DFT-PBE run on WMo2 in P-3m1, +3% uniaxial strain along [0001] (remark: doubtful) finished: ΔE vs. the undeformed cell = 12.14 meV per atom
PET-OMat-S (machine-learned potential) run on ordered AlSe0.5S0.5 in Pmn21, -0.8% uniaxial deformation along [100] finished: ΔE vs. the undeformed cell = 0.443 meV per atom, tension-positive uniaxial stress = -0.681 GPa
Stillinger-Weber (force field) run on wurtzite GaN in P63mc, +0.75% biaxial strain in the (0001) plane finished: ΔE vs. the undeformed cell = 1.652 meV per atom, direction-averaged in-plane stress σip (positive for tension) = 3.048 GPa
PBE+D3(BJ) run on ordered InTe0.125S0.375Se0.5 in P3m1, uniaxially strained by +2% along [1-100], zero transverse strain finished: ΔE vs. the undeformed cell = 2.183 meV per atom, tension-positive uniaxial stress = 1.227 GPa